DFT results

| Compound | System | Method | Remark | Log10 of the rate constant in s⁻¹ (200 °C) | Log10 of the rate constant in s⁻¹ (300 °C) | Log10 of the rate constant in s⁻¹ (400 °C) |
|---|---|---|---|---|---|---|
| diffusion of subsurface S toward the Ta(110) surface | from the preferred subsurface site in the top 2.15 Å to the preferred adsorption site, at 1.6 S atoms per nm² | r2SCAN+rVV10 + harmonic transition-state theory on rescaled rev-vdW-DF2 geometries and vibrations | not checked against measurements; a host atom moved far off its site; the saddle leads to a state with a displaced host atom | 9.8 | 10.4 | 10.7 |